First-principles data

reaction 1.321 MoSi2(s) + MoCl5(g) → 0.4643 Mo5Si3(s) + 5/4 SiCl4(g)
functional: rev-vdW-DF2
remark: this method missed its lab check, putting depositions too far uphill
reaction energy from total electronic energies: -2.58 eV
reaction free energy at 200 °C with each gas at 1 bar: -2.65 eV
reaction free energy at 300 °C with each gas at 1 bar: -2.66 eV
reaction free energy at 400 °C with each gas at 1 bar: -2.68 eV

gaseous SnF3Br⁻, doublet, anion of: bromotrifluorotin
functional: ωB97X-D3(BJ)
q_Hirshfeld(Sn): 0.45 e
algebraically smallest Hirshfeld charge of an individual fluorine atom: -0.37 e
Hirshfeld charge of the most positive fluorine atom: -0.35 e
q_Hirshfeld(Br): -0.37 e
Hirshfeld spin population on the Sn atom: 0.49
minimum stockholder (Hirshfeld) spin population at an individual F atom: 0.04

gallium mononitride, As atom occupying a Ga lattice site, under the most favourable growth conditions for the dopant, Δμ_As = -0.63 eV and Δμ_Ga = -0.27 eV relative to the elemental phases
functional: r²SCAN with HSE06 band edges
remark: not checked against measurements
formation energy E_f of the defect with charge +2 for a Fermi level at the top of the valence band: -0.42 eV
energy of defect formation with the Fermi level at the gap centre: 2.79 eV

hydroxylated monoclinic HfO₂(1̄11) surface (2.3 terminal OH/nm², 2.3 bridging OH/nm²), surface Hf atom (bonded to 6 O, and to Cl of the adsorbate; 1.6 Å below the adsorbate-free surface's top heavy atom; one of 2 alike) beside intact adsorbed AlCl3, at a coverage of 0.76/nm²
functional: r²SCAN on r²SCAN+rVV10 geometries
Bader effective charge of hafnium in the ground state: 2.65 e
atoms-in-molecules (AIM) charge on Hf with the core vacancy present and its charge counted: 2.77 e

H/Si(100)-(2×1) (1 H per dimer atom) + HCl (0.8 nm⁻²), recoil ejection of H from the surface, hydrogen at a depth of 0.49 Å from the slab's highest atom, attached through 1 H–Si bond, recoiling perpendicularly outward, 0 K, 1.18 nm² cell
functional: r²SCAN molecular dynamics
remark: this method missed its lab check on differences between elements' cohesive energies
E_th for recoil ejection: 3.60 eV
recoil threshold in units of the frozen-atom removal energy: 1.03

N on O's site in amorphous In-Ga oxide (In:Ga = 1:1), at an O site originally bonded to Ga at 1.83 Å, In at 2.11 Å, In at 2.16 Å
functional: DD-PBE0
remark: a learned potential made the glass; not checked against measurements, and a related check on crystals missed; one site in one model
E_c − ε(+/-): 1.18 eV
ε(+/-) − E_v: 2.32 eV

P-doped silica glass (PSG, atomic P/Si = 1/8, Si₃₂P₄O₇₄ supercell), reaction P-O + H2 → P-H + H-O of one molecule with one P-O bond, at the bond with the lowest TS energy found
functional: rev-vdW-DF2 on r²SCAN+rVV10 geometries
remark: barely checked against measurements; the glass is a bond-switching model; probably about 0.2 eV too low, to judge by coupled cluster on molecules; a higher saddle may lie on the way; the H passes by way of another atom
E_TS − E(lowest state of the molecule beside the bond): 2.03 eV

H/Ru(0001) (1 ML, fcc hollow), surface Ru atom (bonded to 2 H and 9 Ru; level with the adsorbate-free surface's top heavy atom; one of 3 alike) beside reacted CF3 (turned into CHF3 (with H from the slab, with no bond to the surface)), at a coverage of 0.99/nm²
functional: r²SCAN ΔSCF on r²SCAN+rVV10 geometries
remark: its lab check passed, but had no case like this; other products may be lower
Ru 3d5/2 core-level binding energy (CLBE, Fermi-level reference, aligned to one measured peak): 279.75 eV
Ru 3d5/2 core-level shift with respect to the substrate line: -0.24 eV
initial-state contribution to the Ru 3d5/2 core-level shift relative to the substrate peak: -0.18 eV
screening component of the substrate-referenced ruthenium 3d5/2 binding-energy shift: -0.06 eV

N solute atom in the [001]-tilt Σ5 (210) symmetric grain boundary of bcc Mo, one impurity atom per 0.89 nm²
functional: PBEsol
remark: only its sign in r2SCAN was checked against measurements
Rice-Wang strengthening energy per solute atom (positive = strengthening, negative = embrittling), solute left at its as-cleaved site: -0.39 eV

hydrogen-terminated Si(001)-2×1 surface, reaction H* + H* → H2(g) (recombinative desorption) at neighbouring atoms of two dimers in one row (Si-H and Ge-H), 2.36 nm² simulation cell
functional: r²SCAN+rVV10
zero-point energy correction to the activation energy: -0.09 eV
ZPE correction to the reaction energy, with separated products as the final state: -0.15 eV

the rock-salt TiC(001) / fcc Rh(111) junction, listed from the bottom up, matched at 10:15 surface cells, strained by up to 1%, each crystal's close-packed rows turned from the last one's by 4°
functional: LAK + Landauer transport
remark: the same calculation in r2SCAN missed its lab check on sharp joins of pure metals; an idealized interface
specific resistance: 3.42 fΩ m²
mode-averaged reflection probability of electrons injected from the bottom TiC electrode: 38.4 %
electron reflection coefficient R (mean), top Rh side incidence: 91.5 %
Landauer G/A: 0.1901 ×10¹⁵ S/m²

one Re atom on defect-free freestanding single-layer 1H-WS₂
functional: r²SCAN+rVV10
remark: this method missed its lab check; a second code binds it more weakly
saddle-point energy for permeation relative to the free atom: 1.00 eV